Calculated properties

diamond(100)-(2×1):H, one H on each dimer atom, etch step (*C)CH3 + H(g) → *C• + CH4(g) (H• breaking the last C-C back bond; once the site has reacted with 2 H2), 1.01 nm² supercell by ωB97M-V//r2SCAN+rVV10 with a CCSD(T) cluster correction (remark: not checked against measurements) -> reactant adsorption energy before reaction (negative means binding) 0.00 eV
hydroxylated α-cristobalite SiO<sub>2</sub>(101) (4.9 OH/nm², single silanols), etch step (*O)SiCl3 + Cl2(g) → *OCl + SiCl4(g) (Cl2 breaking the last Si-O back bond; once the site has reacted with 2 HCl), cell area 1.63 nm² by HSE06-D3(BJ)//r2SCAN+rVV10 (remark: not checked against measurements) -> E<sub>ads</sub> of the reactant (negative if bound) -0.29 eV, relative energy of the separated products (separated reactants = 0) 1.56 eV, ΔE (separated reactants → adsorbed products) 1.17 eV, energy required to desorb the volatile reaction product 0.40 eV
fluorine-passivated Ge(100)-2×1 surface with one fluorine atom on each dimer atom, etch step (*Ge)2(*GeF)GeF + H2O(g) → (*Ge)2(*GeF)Ge(OH) + HF(g) (H2O replacing F), cell area 1.28 nm² by RPBE//r2SCAN+rVV10 (remark: not checked against measurements) -> E<sub>ads</sub> of the reactant (negative if bound) -0.17 eV, relative energy of the separated products (separated reactants = 0) 0.20 eV, ΔE (separated reactants → adsorbed products) 0.11 eV, energy required to desorb the volatile reaction product 0.09 eV
ScF<sub>3</sub>(100) slab at its fivefold-coordinated site, ligand transfer F* + SiCl3(CH3) → Cl* + SiFCl2(CH3), which hands Cl to a top Sc atom (originally bonded to 5 F), 1.62 nm² supercell by ωB97M-V//r2SCAN+rVV10 (remark: not checked against measurements) -> reactant adsorption energy before reaction (negative means binding) -0.82 eV, ΔE<sub>r</sub> from isolated reactants to desorbed products -0.52 eV, ΔE<sub>rxn</sub> (separated reactants → adsorbed products, before desorption) -1.03 eV, desorption energy of the gaseous reaction product 0.51 eV
bare Si(100), with buckled dimers (p(2×2)), reaction AlMe2Cl → AlMeCl* + Me* (dissociative adsorption), 1.18 nm² cell by rev-vdW-DF2//r2SCAN+rVV10 (remark: not checked against measurements) -> E<sub>ads</sub> before reaction (negative = bound) -1.85 eV, product energy relative to the isolated reactants -2.36 eV, reaction energy from the separated reactants to the product, at the best site found -2.64 eV
GaN(0001), with OH on three in four of the top Ga atoms and H2O on the rest, reaction O-H* + AlMe3 → O-AlMe2* + CH4 (first ligand exchange), 1.05 nm² cell by rev-vdW-DF2//r2SCAN+rVV10 (remark: not checked against measurements; other bonds change too; the polar slab has an unscreened field) -> reactant adsorption energy (negative if bound) -1.14 eV
β-Si<sub>3</sub>N<sub>4</sub>(0001) with respective NH<sub>2</sub> and NH surface densities of 6.0 and 6.0 nm⁻², reaction N-AlMeCl* + N2H4 → N-AlCl(NHNH2)* + CH4 (co-reactant's ligand exchange; following N-H* + AlMe2Cl → N-AlMeCl* + CH4; the grafted Al is bonded to one N and two NH2 of the surface), cell area 1.50 nm² by rev-vdW-DF2//r2SCAN+rVV10 (remark: not checked against measurements) -> E<sub>ads</sub> before reaction (negative = bound) -0.53 eV, ΔE from infinitely separated reactants to infinitely separated products -0.69 eV, E(separated products) − E(separated reactants) at the best site found -1.06 eV, energy of the adsorbed products relative to the separated reactants, prior to desorption -0.84 eV, ΔE for desorption of the volatile product 0.15 eV
clean c(4×4)α-reconstructed GaAs(001) surface, reaction Ga(C2H5)3(g) → Ga(C2H5)2* + C2H5* (dissociative adsorption; Ga(C2H5)2 goes to the As atom and C2H5 to the Ga atom) at the two atoms of one dimer (bare Ga and bare As), central dimer of the block, 1.28 nm² surface cell by RPBE//r2SCAN+rVV10 (remark: not checked against measurements) -> reactant adsorption energy (negative if bound) 0.68 eV, reaction energy ΔE, separated reactants → product -0.34 eV
hydroxylated β-Ga<sub>2</sub>O<sub>3</sub>(010) with a terminal-OH coverage of 5.8 per nm² and a bridging-OH coverage of 5.8 per nm², reaction O-Sn(iPr)(NMe2)2* + H2O → O-Sn(iPr)(NMe2)(OH)* + HNMe2 (co-reactant's ligand exchange; following O-H* + Sn(iPr)(NMe2)3 → O-Sn(iPr)(NMe2)2* + HNMe2; the grafted Sn is bonded to one O and two OH of the surface), 1.37 nm² supercell by r2SCAN+rVV10 (remark: not checked against measurements; the reference surface relaxed to a lower form) -> reactant adsorption energy (negative if bound) -1.10 eV, energy of the separated products relative to the separated reactants, at the best site found -1.22 eV, ΔE<sub>rxn</sub> from the separated reactants to the adsorbed products, prior to desorption -0.53 eV
hydroxylated α-Al2O3(0001), with 15.3 bridging OH per nm², reaction O-H* + SiMe(NMe2)3 → O-SiMe(NMe2)2* + HNMe2 (first ligand exchange), 1.37 nm² cell by r2SCAN+rVV10 (remark: not checked against measurements) -> E<sub>ads</sub> before reaction (negative = bound) -0.84 eV, ΔE from infinitely separated reactants to infinitely separated products -0.71 eV, E(separated products) − E(separated reactants) at the best site found -0.89 eV, energy of the adsorbed products relative to the separated reactants, prior to desorption -1.25 eV, ΔE for desorption of the volatile product 0.53 eV
hydroxylated wurtzite ZnO(10-10), with 3.0 terminal OH, 3.0 bridging OH and 3.0 H2O per nm², etch step *Zn + *OH + HI(g) → *Zn-I + H2O(g) (HI turning OH into H2O), 1.34 nm² cell by HSE06-D3(BJ)//r2SCAN+rVV10 (remark: not checked against measurements) -> E<sub>ads</sub> of the reactant (negative if bound) -0.29 eV, relative energy of the separated products (separated reactants = 0) -1.33 eV, ΔE (separated reactants → adsorbed products) -1.34 eV, energy required to desorb the volatile reaction product 0.01 eV
GaF3(01-12) at its fivefold site, ligand transfer F* + SiCl4 → Cl* + SiFCl3, which hands Cl to a top Ga atom (originally bonded to 5 F; already with 2 Cl in place of as many F), 2.01 nm² cell by ωB97M-V//r2SCAN+rVV10 (remark: not checked against measurements) -> reactant adsorption energy before reaction (negative means binding) -0.72 eV
clean InN(11-20), reaction Ga(C2H5)3(g) → Ga(C2H5)2* + C2H5* (dissociative adsorption; Ga(C2H5)2 goes to the N atom and C2H5 to the In atom) at two bonded surface atoms (bare In and bare N), 1.40 nm² cell by ωB97M-V//r2SCAN+rVV10 (remark: not checked against measurements) -> reactant adsorption energy (negative if bound) -2.47 eV, reaction energy ΔE, separated reactants → product -2.63 eV
ZrF<sub>4</sub> (β polymorph), (-111) surface, ligand transfer F* + In(CH3)3 → CH3* + InF(CH3)2, which hands CH3 to a top Zr atom (originally bonded to 6 F), 1.80 nm² supercell by RPBE//r2SCAN+rVV10 (remark: not checked against measurements; a ligand has nearly transferred in the adsorbed state) -> reactant adsorption energy before reaction (negative means binding) 0.56 eV
2×1-reconstructed clean Ge(001), reaction SbH3(g) → SbH2* + H* (dissociative adsorption; SbH2 goes to the Ge atom and H to the Sn atom) at neighbouring atoms of two dimers in one row (bare Ge and bare Sn), 2.56 nm² supercell by HSE06-D3(BJ)//r2SCAN+rVV10 (remark: not checked against measurements) -> reactant adsorption energy (negative if bound) -1.01 eV, reaction energy ΔE, separated reactants → product -1.45 eV
Cl-terminated rutile TiO<sub>2</sub>(110) with terminal and bridging chlorine coverages of 2.6 and 2.6 nm⁻², respectively, etch step *TiCl2 + HCl(g) → *TiCl2-Cl + H (on 1 O), where Cl is shared with Ti (HCl splitting its H-Cl bond), site with one Ti having initial d(Ti–O) = 1.83, 1.84, 1.96, 2.01 Å and d(Ti–Cl) = 2.47, 2.50 Å, cell area 1.15 nm² by RPBE//r2SCAN+rVV10 (remark: not checked against measurements; includes the strain of a crowded layer; sensitive to the slab's thickness) -> reactant adsorption energy before reaction (negative means binding) 0.17 eV
H-covered AlN(000-1), reaction InCH3(g) + H* → InH(CH3)* (insertion in a surface bond) at a surface N atom, H on three top atoms in four, 1.00 nm² cell by RPBE//r2SCAN+rVV10 (remark: not checked against measurements) -> E<sub>ads</sub> before reaction (negative = bound) -0.36 eV, product energy relative to the isolated reactants 0.00 eV
otherwise clean GaN(10-10), with one Mg atom in the nearest like top site that isn't bonded to the site, reaction NH3(g) + CH3* → NH2* + CH4(g) (exchange with a surface group; the molecule's H atom bonds to the surface group's C atom, and the rest of the molecule stays on the surface) at a surface Ga atom, a neighbouring N bears H, 1.32 nm² cell by RPBE//r2SCAN+rVV10 (remark: not checked against measurements) -> reactant adsorption energy (negative if bound) -0.95 eV, reaction energy after desorption of the gaseous product, relative to the separated reactants -0.48 eV, ΔE<sub>rxn</sub> from the separated reactants to the adsorbed products, prior to desorption -0.49 eV, energy cost of desorbing the gaseous product from the surface 0.02 eV